First-principles data

[HSE06 + transition-state theory with r2SCAN prefactors] an interstitial H2 molecule in amorphous InGaZnO4, mean over sites beside voids (remark: a learned potential made the glass; not checked against measurements): log10 of the lowest-barrier hop's rate per second (charge 0, H2 moves to another place, at 100 °C) = -0.7, log10 of the lowest-barrier hop's rate per second (charge 0, H2 moves to another place, at 250 °C) = 3.0, log10 of the lowest-barrier hop's rate per second (charge 0, H2 moves to another place, at 400 °C) = 5.1